LC-ωPBE-D3(BJ)/SMD//B3LYP-D4 with no outer waters and a literature proton hydration energy gives the conversion of aqueous [Sc(C<sub>3</sub>H<sub>2</sub>O<sub>4</sub>)(H<sub>2</sub>O)<sub>4</sub>]⁺ and H<sub>2</sub>O into [Sc(C<sub>3</sub>H<sub>2</sub>O<sub>4</sub>)(OH)(H<sub>2</sub>O)<sub>4</sub>] and H⁺ (ligand, in any protonation state: malonate) (remark: the same calculation in ωB97M-V/SMD missed its lab check; the method's mean absolute error on like measurements is 4.1 log units) a −log K<sub>a</sub> at 25 °C of 8.4.
ωB97M-V/SMD//B3LYP-D4 with 12 explicit outer waters gives [Sc(C<sub>2</sub>H<sub>7</sub>O<sub>7</sub>P<sub>2</sub>)(H<sub>2</sub>O)<sub>6</sub>]²⁺ = [Sc(C<sub>2</sub>H<sub>6</sub>O<sub>7</sub>P<sub>2</sub>)(H<sub>2</sub>O)<sub>5</sub>]⁺ + H<sub>2</sub>O + H⁺ (aqueous) (ligand, in any protonation state: 1-hydroxyethane-1,1-diphosphonate) (remark: this method missed its lab check; the method's mean absolute error on like measurements is 1.6 log units) a −log K<sub>a</sub> at 25 °C of -0.5 and a ΔG°_rxn(25 °C) of -2.9 kJ mol⁻¹.
ωB97M-V/SMD//B3LYP-D4 with 12 explicit outer waters gives the aqueous equilibrium [GeF(H2O)2]⁺ ⇌ [GeF(OH)(H2O)] + H⁺ (remark: this method missed its lab check; the method's mean absolute error on like measurements is 1.6 log units) a −log K<sub>a</sub> at 25 °C of 0.4 and a ΔG°_rxn(25 °C) of 2.2 kJ mol⁻¹.
PBE0-D3(BJ)/SMD//B3LYP-D4 with 12 explicit outer waters gives the aqueous equilibrium [VO(C6H7O7)(OH)(H2O)]⁺ ⇌ [VO(C6H6O7)(OH)(H2O)] + H⁺ (ligand, in any protonation state: citrate) (remark: the same calculation in ωB97M-V/SMD missed its lab check; the method's mean absolute error on like measurements is 2.2 log units) a −log K<sub>a</sub> at 25 °C of -2.3.
ωB97M-V/C-PCM//B3LYP-D4 with no outer waters and a literature proton hydration energy gives the formation of neutral [Mn(C<sub>3</sub>H<sub>2</sub>O<sub>4</sub>)(H<sub>2</sub>O)<sub>4</sub>] and H⁺ from the [Mn(C<sub>3</sub>H<sub>3</sub>O<sub>4</sub>)(H<sub>2</sub>O)<sub>4</sub>]⁺ cation in water (ligand, in any protonation state: malonate) (remark: the same calculation in ωB97M-V/SMD missed its lab check) a −log K<sub>a</sub> at 25 °C of 1.1.
r²SCAN-D4/SMD//B3LYP-D4 with no outer waters and a literature proton hydration energy gives [Bi(C<sub>2</sub>H<sub>8</sub>N<sub>2</sub>)(H<sub>2</sub>O)<sub>5</sub>]³⁺(aq) ⇌ [Bi(C<sub>2</sub>H<sub>8</sub>N<sub>2</sub>)(OH)(H<sub>2</sub>O)<sub>4</sub>]²⁺(aq) + H⁺(aq) (ligand, in any protonation state: ethylenediamine) (remark: the same calculation in ωB97M-V/SMD missed its lab check; the method's mean absolute error on like measurements is 4.0 log units) a −log K<sub>a</sub> at 25 °C of -0.5.
PBE0-D3(BJ)/SMD//B3LYP-D4 with 12 explicit outer waters gives the dissociation of aqueous [Zn(C<sub>2</sub>H<sub>6</sub>O<sub>7</sub>P<sub>2</sub>)(H<sub>2</sub>O)<sub>4</sub>] into H⁺ and [Zn(C<sub>2</sub>H<sub>5</sub>O<sub>7</sub>P<sub>2</sub>)(H<sub>2</sub>O)<sub>4</sub>]⁻ (ligand, in any protonation state: 1-hydroxyethane-1,1-diphosphonate) (remark: the same calculation in ωB97M-V/SMD missed its lab check; the method's mean absolute error on like measurements is 2.2 log units) a −log K<sub>a</sub> at 25 °C of 0.7.
ωB97M-V/SMD//B3LYP-D4 with 12 explicit outer waters predicts that the deprotonation of [Au(C<sub>3</sub>H<sub>3</sub>O<sub>4</sub>)(H<sub>2</sub>O)<sub>3</sub>]²⁺ in water to give [Au(C<sub>3</sub>H<sub>3</sub>O<sub>4</sub>)(OH)(H<sub>2</sub>O)<sub>2</sub>]⁺ and H⁺ (ligand, in any protonation state: malonate) (remark: this method missed its lab check; the method's mean absolute error on like measurements is 1.6 log units; a species may have a lower form) has a −log K<sub>a</sub> at 25 °C of -3.7 and a ΔG°_rxn(25 °C) of -21.3 kJ mol⁻¹.
r²SCAN-D4/SMD//B3LYP-D4 with 12 explicit outer waters gives the aqueous deprotonation step [Ru(C<sub>2</sub>O<sub>4</sub>)<sub>2</sub>(H<sub>2</sub>O)<sub>2</sub>]⁻ → [Ru(C<sub>2</sub>O<sub>4</sub>)<sub>2</sub>(OH)(H<sub>2</sub>O)]²⁻ + H⁺ (ligand, in any protonation state: oxalate) (remark: the same calculation in ωB97M-V/SMD missed its lab check; the method's mean absolute error on like measurements is 2.6 log units) a −log K<sub>a</sub> at 25 °C of 6.6.
ωB97M-V/SMD//B3LYP-D4 with no outer waters and a literature proton hydration energy gives H⁺ release from aqueous [Sr(C<sub>4</sub>H<sub>5</sub>O<sub>6</sub>)(H<sub>2</sub>O)<sub>7</sub>]⁺ with elimination of H<sub>2</sub>O to form dissolved [Sr(C<sub>4</sub>H<sub>4</sub>O<sub>6</sub>)(H<sub>2</sub>O)<sub>6</sub>] (ligand, in any protonation state: L-tartrate) (remark: this method missed its lab check; the method's mean absolute error on like measurements is 4.1 log units) a −log K<sub>a</sub> at 25 °C of 1.0 and a ΔG°_rxn(25 °C) of 5.8 kJ mol⁻¹.
r²SCAN-D4/SMD//B3LYP-D4 with 12 explicit outer waters gives the deprotonation of [Co(C<sub>2</sub>H<sub>3</sub>O<sub>2</sub>)(H<sub>2</sub>O)<sub>5</sub>]²⁺ in water to give [Co(C<sub>2</sub>H<sub>3</sub>O<sub>2</sub>)(OH)(H<sub>2</sub>O)<sub>4</sub>]⁺ and H⁺ (ligand, in any protonation state: acetate) (remark: the same calculation in ωB97M-V/SMD missed its lab check; the method's mean absolute error on like measurements is 2.6 log units) a −log K<sub>a</sub> at 25 °C of -0.4.
PBE0-D3(BJ)/SMD//B3LYP-D4 with no outer waters and a literature proton hydration energy gives the aqueous equilibrium [WO2(H3SiO4)2(H2O)2] ⇌ [WO2(H3SiO4)2(OH)]⁻ + H2O + H⁺ (ligand, in any protonation state: silicate) (remark: the same calculation in ωB97M-V/SMD missed its lab check; the method's mean absolute error on like measurements is 4.1 log units) a −log K<sub>a</sub> at 25 °C of 2.7.